First-principles data

Crystal  System  Method  Hole effective mass (harmonic mean over directions) [m_0]  E(ε) − E(0) [meV atom⁻¹]  Half-trace of the in-plane stress tensor (compression negative) [GPa]
CABB double perovskite  +1.2% (001) biaxial strain  DFT (PBEsol)  0.332  1.380  0.536